orthorhombic PtCa2P (space group Amm2, #38) | DFT-PBEsol | theoretical energy gap 0.0 eV